Calculations on Si substituting for Al near the a-Al2O3/a-InGaZnO4 interface (z = 0.9 Å into amorphous Al2O3, with z = 0 at interface 1) with TASK (remark: one site in one model; shallow levels aren't counted) yield a Fermi-level-independent charge state in the band gap of amorphous InGaZnO4 of 1 e.